Calculated properties

- the reaction RhCl3* → RhCl2* + Cl* on Rh(111) precovered with 23.8 B per nm², 1.01 nm² cell: harmonic transition-state theory on RPBE//rev-vdW-DF2 (remark: the surface itself rearranges; the layer rearranges into a lower form than its reference; an adsorbed state may be short-lived; it may split as it lands; the layer has a lower arrangement that the search missed; the saddle has no imaginary mode on a rigid slab; counts from the reactant's rearranged layer; the saddle is mainly another motion than the bond's breaking; may be too fast, as any rise to the separated fragments isn't counted) 200 °C forward rate constant, log10(k/s⁻¹) 12.2, 300 °C forward rate constant, log10(k/s⁻¹) 12.3, 400 °C forward rate constant, log10(k/s⁻¹) 12.3